r2SCAN+rVV10 run on Al/F co-substituted polar orthorhombic ZrO2, Al at 6.25% of the cation sublattice and F at 3.12% of the anion sublattice, σ = 0, single SQS configuration, Zr30Al2O62F2 finished: ⟨Z*⟩ of Al = 3.40 e, ⟨Z*⟩ of Zr = 5.32 e, ⟨Z*⟩ of O = -2.64 e, ⟨Z*⟩ of F = -1.53 e
r2SCAN+rVV10 run on wurtzite-type AlN with gallium substituted on 16.7% and lutetium on 16.7% of the cation sites, σ = 0, single SQS configuration, Al32Ga8Lu8N48 finished: mean Z* of Al normal to the c axis = 2.60 e, average cc component of the Born effective charge tensor of Al = 2.72 e, mean Z* of Ga normal to the c axis = 2.61 e, average cc component of the Born effective charge tensor of Ga = 2.76 e, mean Z* of Lu normal to the c axis = 2.84 e, average cc component of the Born effective charge tensor of Lu = 3.10 e
r2SCAN+rVV10 run on wurtzite AlN with Sc on 33.3% of the cation sites, (0001) film at -2% biaxial strain, one quasi-random Al32Sc16N48 cell finished: mean Z* of Al normal to the c axis = 2.62 e, average cc component of the Born effective charge tensor of Al = 2.74 e, mean Z* of Sc normal to the c axis = 3.03 e, average cc component of the Born effective charge tensor of Sc = 3.17 e, mean Z* of N normal to the c axis = -2.76 e, average cc component of the Born effective charge tensor of N = -2.88 e
r2SCAN+rVV10 run on wurtzite Al0.67Sc0.33N alloyed with Ga at 16.7% of the cation sites, (0001) film, biaxial strain ε = +3%, one quasi-random cation arrangement in an Al24Sc16Ga8N48 cell finished: mean Z* of Al normal to the c axis = 2.66 e, average cc component of the Born effective charge tensor of Al = 2.81 e, mean Z* of Sc normal to the c axis = 2.99 e, average cc component of the Born effective charge tensor of Sc = 3.43 e, mean Z* of Ga normal to the c axis = 2.70 e, average cc component of the Born effective charge tensor of Ga = 2.95 e
r2SCAN+rVV10 run on wurtzite Al0.67Sc0.33N alloyed with Gd at 16.7% of the cation sites, σ = 0, single SQS configuration, Al24Sc16Gd8N48 finished: mean Z* of Al normal to the c axis = 2.70 e, average cc component of the Born effective charge tensor of Al = 2.72 e, mean Z* of Sc normal to the c axis = 3.05 e, average cc component of the Born effective charge tensor of Sc = 3.33 e, mean Z* of Gd normal to the c axis = 3.22 e, average cc component of the Born effective charge tensor of Gd = 3.41 e
r2SCAN+rVV10 run on tetragonal P42/nmc Hf0.5Zr0.5O2 with Al substituting 12.5% of the cation sites and charge-compensating vacancies on 3.12% of the O sites, coherent with the (111) plane of the polar phase at +2% biaxial strain, in its own most stable orientation, one SQS supercell (Hf14Zr14Al4O62) (remark: the tetragonal cell is distorted, and is tetragonal only on average) finished: ⟨Z*⟩ of Al = 3.20 e, ⟨Z*⟩ of Hf = 5.12 e, ⟨Z*⟩ of Zr = 5.25 e, ⟨Z*⟩ of O = -2.55 e
r2SCAN+rVV10 run on wurtzite AlN alloyed with B at 8.33% of the cation sites, (0001) film, biaxial strain ε = -3%, one quasi-random cation arrangement in an Al44B4N48 cell finished: mean Z* of Al normal to the c axis = 2.53 e, average cc component of the Born effective charge tensor of Al = 2.66 e, mean Z* of B normal to the c axis = 2.29 e, average cc component of the Born effective charge tensor of B = 2.42 e, mean Z* of N normal to the c axis = -2.51 e, average cc component of the Born effective charge tensor of N = -2.64 e
r2SCAN+rVV10 run on wurtzite-type AlN with calcium substituted on 16.7% and titanium on 16.7% of the cation sites, (0001) film, biaxial strain ε = +2%, one quasi-random cation arrangement in an Al32Ca8Ti8N48 cell finished: mean Z* of Al normal to the c axis = 2.68 e, average cc component of the Born effective charge tensor of Al = 2.81 e, mean Z* of Ca normal to the c axis = 2.17 e, average cc component of the Born effective charge tensor of Ca = 2.30 e, mean Z* of Ti normal to the c axis = 3.38 e, average cc component of the Born effective charge tensor of Ti = 3.65 e
r2SCAN+rVV10 run on wurtzite Al0.75Sc0.25N alloyed with B at 12.5% of the cation sites, σ = 0, single SQS configuration, Al30Sc12B6N48 finished: mean Z* of Al normal to the c axis = 2.63 e, average cc component of the Born effective charge tensor of Al = 2.77 e, mean Z* of B normal to the c axis = 2.24 e, average cc component of the Born effective charge tensor of B = 2.65 e, mean Z* of Sc normal to the c axis = 3.14 e, average cc component of the Born effective charge tensor of Sc = 3.37 e
r2SCAN+rVV10 run on polar Pca2₁ Hf0.5Zr0.5O2 containing Al on 6.25% of cation sites together with compensating O-site vacancies on 1.56% of O sites, σ = 0, single SQS configuration, Hf15Zr15Al2O63 finished: ⟨Z*⟩ of Al = 3.36 e, ⟨Z*⟩ of Hf = 5.20 e, ⟨Z*⟩ of Zr = 5.28 e, ⟨Z*⟩ of O = -2.60 e
r2SCAN+rVV10 run on wurtzite-type AlN with magnesium substituted on 6.25% and molybdenum on 2.08% of the cation sites, σ = 0, single SQS configuration, Al44Mg3MoN48 finished: mean Z* of Al normal to the c axis = 2.56 e, average cc component of the Born effective charge tensor of Al = 2.71 e, mean Z* of Mg normal to the c axis = 1.78 e, average cc component of the Born effective charge tensor of Mg = 2.05 e, mean Z* of Mo normal to the c axis = 3.34 e, average cc component of the Born effective charge tensor of Mo = 4.48 e
r2SCAN+rVV10 run on Al/V co-doped tetragonal HfO2 (P42/nmc) with 6.25% Al and 6.25% V on the cation sites, σ = 0, single SQS configuration, Hf28Al2V2O64 (remark: the tetragonal cell is distorted, and is tetragonal only on average) finished: ⟨Z*⟩ of Al = 3.21 e, ⟨Z*⟩ of Hf = 5.25 e, ⟨Z*⟩ of V = 4.69 e, ⟨Z*⟩ of O = -2.54 e
r2SCAN+rVV10 run on monoclinic P21/c Hf0.5Zr0.5O2 with 6.25% cation-site Al doping and 1.56% of O sites vacant for charge compensation, coherent with the (111) plane of the polar phase at +1% biaxial strain, in its own most stable orientation, one SQS supercell (Hf15Zr15Al2O63) (remark: the monoclinic phase is strongly distorted) finished: ⟨Z*⟩ of Al = 3.35 e, ⟨Z*⟩ of Hf = 5.19 e, ⟨Z*⟩ of Zr = 5.30 e, ⟨Z*⟩ of O = -2.60 e
r2SCAN+rVV10 run on wurtzite-type AlN with calcium substituted on 16.7% and silicon on 16.7% of the cation sites, (0001) film, biaxial strain ε = 0%, one quasi-random cation arrangement in an Al32Ca8Si8N48 cell finished: mean Z* of Al normal to the c axis = 2.59 e, average cc component of the Born effective charge tensor of Al = 2.70 e, mean Z* of Ca normal to the c axis = 2.19 e, average cc component of the Born effective charge tensor of Ca = 2.21 e, mean Z* of Si normal to the c axis = 3.10 e, average cc component of the Born effective charge tensor of Si = 3.16 e
r2SCAN+rVV10 run on tetragonal (P42/nmc) Hf0.5Zr0.5O2 co-doped with Al on 12.5% and Ge on 6.25% of the cation sites, with compensating vacancies on 3.12% of the O sites, σ = 0, single SQS configuration, Hf13Zr13Al4Ge2O62 (remark: the tetragonal cell is distorted, and is tetragonal only on average) finished: ⟨Z*⟩ of Al = 3.14 e, ⟨Z*⟩ of Hf = 5.12 e, ⟨Z*⟩ of Zr = 5.26 e, ⟨Z*⟩ of Ge = 4.00 e, ⟨Z*⟩ of O = -2.51 e
r2SCAN+rVV10 run on polar orthorhombic (Pca21) HfO2 with Al on 3.12% of the cation sites and Nb on 3.12% of the cation sites, stress-free, one quasi-random Hf30AlNbO64 cell finished: ⟨Z*⟩ of Al = 3.50 e, ⟨Z*⟩ of Hf = 5.20 e, ⟨Z*⟩ of Nb = 6.19 e, ⟨Z*⟩ of O = -2.59 e
r2SCAN+rVV10 run on wurtzite-type AlN with magnesium substituted on 16.7% and hafnium on 16.7% of the cation sites, (0001) film, biaxial strain ε = -1%, one quasi-random cation arrangement in an Al32Mg8Hf8N48 cell finished: mean Z* of Al normal to the c axis = 2.60 e, average cc component of the Born effective charge tensor of Al = 2.72 e, mean Z* of Mg normal to the c axis = 1.84 e, average cc component of the Born effective charge tensor of Mg = 2.01 e, mean Z* of Hf normal to the c axis = 3.55 e, average cc component of the Born effective charge tensor of Hf = 3.93 e
r2SCAN+rVV10 run on wurtzite AlN with Zn on 25% of the cation sites and Ge on 25% of the cation sites, stress-free, one quasi-random Al24Zn12Ge12N48 cell finished: mean Z* of Al normal to the c axis = 2.62 e, average cc component of the Born effective charge tensor of Al = 2.74 e, mean Z* of Zn normal to the c axis = 1.85 e, average cc component of the Born effective charge tensor of Zn = 1.99 e, mean Z* of Ge normal to the c axis = 3.10 e, average cc component of the Born effective charge tensor of Ge = 3.22 e
r2SCAN+rVV10 run on wurtzite-type AlN with magnesium substituted on 4.17% and germanium on 4.17% of the cation sites, σ = 0, single SQS configuration, Al44Mg2Ge2N48 finished: mean Z* of Al normal to the c axis = 2.54 e, average cc component of the Born effective charge tensor of Al = 2.69 e, mean Z* of Mg normal to the c axis = 1.81 e, average cc component of the Born effective charge tensor of Mg = 1.94 e, mean Z* of Ge normal to the c axis = 2.98 e, average cc component of the Born effective charge tensor of Ge = 3.16 e
r2SCAN+rVV10 run on polar Pca2₁ ZrO2 containing Al on 6.25% of cation sites together with compensating O-site vacancies on 1.56% of O sites, (001) film, biaxial strain ε = -2%, one quasi-random cation arrangement in a Zr30Al2O63 cell finished: ⟨Z*⟩ of Al = 3.39 e, ⟨Z*⟩ of Zr = 5.33 e, ⟨Z*⟩ of O = -2.65 e
r2SCAN+rVV10 run on wurtzite Al0.67Sc0.33N with La on 16.7% of the cation sites, (0001) film at -1% biaxial strain, one quasi-random Al24Sc16La8N48 cell finished: mean Z* of Al normal to the c axis = 2.68 e, average cc component of the Born effective charge tensor of Al = 2.70 e, mean Z* of Sc normal to the c axis = 3.10 e, average cc component of the Born effective charge tensor of Sc = 3.37 e, mean Z* of La normal to the c axis = 3.92 e, average cc component of the Born effective charge tensor of La = 3.93 e
r2SCAN+rVV10 run on tetragonal P42/nmc HfO2 with Al substituting 18.8% of the cation sites and charge-compensating vacancies on 4.69% of the O sites, σ = 0, single SQS configuration, Hf26Al6O61 (remark: the tetragonal cell is distorted, and is tetragonal only on average) finished: ⟨Z*⟩ of Al = 3.22 e, ⟨Z*⟩ of Hf = 5.02 e, ⟨Z*⟩ of O = -2.46 e
r2SCAN+rVV10 run on wurtzite-type AlN with boron substituted on 4.17% and yttrium on 4.17% of the cation sites, σ = 0, single SQS configuration, Al44B2Y2N48 finished: mean Z* of Al normal to the c axis = 2.54 e, average cc component of the Born effective charge tensor of Al = 2.70 e, mean Z* of B normal to the c axis = 2.46 e, average cc component of the Born effective charge tensor of B = 2.28 e, mean Z* of Y normal to the c axis = 3.19 e, average cc component of the Born effective charge tensor of Y = 3.27 e
r2SCAN+rVV10 run on tetragonal (P42/nmc) HfO2 with Al on 12.5% of the cation sites and compensating vacancies on 3.12% of the O sites, stress-free, one quasi-random Hf28Al4O62 cell (remark: the tetragonal cell is distorted, and is tetragonal only on average) finished: ⟨Z*⟩ of Al = 3.11 e, ⟨Z*⟩ of Hf = 5.11 e, ⟨Z*⟩ of O = -2.51 e
r2SCAN+rVV10 run on polar Pca2₁ HfO2 containing Al on 6.25% of cation sites together with compensating O-site vacancies on 1.56% of O sites, (111) film, biaxial strain ε = +1%, one quasi-random cation arrangement in a Hf30Al2O63 cell finished: ⟨Z*⟩ of Al = 3.34 e, ⟨Z*⟩ of Hf = 5.15 e, ⟨Z*⟩ of O = -2.56 e
r2SCAN+rVV10 run on wurtzite-type AlN with calcium substituted on 8.33% and silicon on 8.33% of the cation sites, (0001) film, biaxial strain ε = -3%, one quasi-random cation arrangement in an Al40Ca4Si4N48 cell finished: mean Z* of Al normal to the c axis = 2.54 e, average cc component of the Born effective charge tensor of Al = 2.68 e, mean Z* of Ca normal to the c axis = 2.21 e, average cc component of the Born effective charge tensor of Ca = 2.23 e, mean Z* of Si normal to the c axis = 3.10 e, average cc component of the Born effective charge tensor of Si = 3.32 e
r2SCAN+rVV10 run on tetragonal (P42/nmc) ZrO2 co-doped with Al on 12.5% and Si on 6.25% of the cation sites, with compensating vacancies on 3.12% of the O sites, σ = 0, single SQS configuration, Zr26Al4Si2O62 finished: ⟨Z*⟩ of Al = 3.26 e, ⟨Z*⟩ of Zr = 5.28 e, ⟨Z*⟩ of Si = 3.68 e, ⟨Z*⟩ of O = -2.54 e
r2SCAN+rVV10 run on wurtzite AlN alloyed with Y at 25% of the cation sites, σ = 0, single SQS configuration, Al36Y12N48 finished: mean Z* of Al normal to the c axis = 2.60 e, average cc component of the Born effective charge tensor of Al = 2.70 e, mean Z* of Y normal to the c axis = 3.20 e, average cc component of the Born effective charge tensor of Y = 3.39 e, mean Z* of N normal to the c axis = -2.75 e, average cc component of the Born effective charge tensor of N = -2.87 e
r2SCAN+rVV10 run on wurtzite Al0.75Sc0.25N with P on 4.17% of the anion sites, stress-free, one quasi-random Al36Sc12P2N46 cell finished: mean Z* of Al normal to the c axis = 2.63 e, average cc component of the Born effective charge tensor of Al = 2.70 e, mean Z* of Sc normal to the c axis = 3.00 e, average cc component of the Born effective charge tensor of Sc = 3.43 e, mean Z* of N normal to the c axis = -2.76 e, average cc component of the Born effective charge tensor of N = -2.90 e
r2SCAN+rVV10 run on ZrO2:Al,Ta (6.25 and 6.25 cat%, respectively) in the monoclinic P21/c phase, coherent with the (001) plane of the polar phase at -2% biaxial strain, in its own most stable orientation, one SQS supercell (Zr28Al2Ta2O64) finished: ⟨Z*⟩ of Al = 3.52 e, ⟨Z*⟩ of Zr = 5.29 e, ⟨Z*⟩ of Ta = 6.33 e, ⟨Z*⟩ of O = -2.62 e
r2SCAN+rVV10 run on wurtzite Al0.75Sc0.25N with Y on 16.7% of the cation sites, (0001) film at +3% biaxial strain, one quasi-random Al28Sc12Y8N48 cell finished: mean Z* of Al normal to the c axis = 2.66 e, average cc component of the Born effective charge tensor of Al = 2.82 e, mean Z* of Y normal to the c axis = 3.19 e, average cc component of the Born effective charge tensor of Y = 3.52 e, mean Z* of Sc normal to the c axis = 2.99 e, average cc component of the Born effective charge tensor of Sc = 3.43 e
r2SCAN+rVV10 run on wurtzite-type AlN with magnesium substituted on 8.33% and titanium on 8.33% of the cation sites, (0001) film, biaxial strain ε = -2%, one quasi-random cation arrangement in an Al40Mg4Ti4N48 cell finished: mean Z* of Al normal to the c axis = 2.57 e, average cc component of the Born effective charge tensor of Al = 2.72 e, mean Z* of Mg normal to the c axis = 1.82 e, average cc component of the Born effective charge tensor of Mg = 2.09 e, mean Z* of Ti normal to the c axis = 3.43 e, average cc component of the Born effective charge tensor of Ti = 3.79 e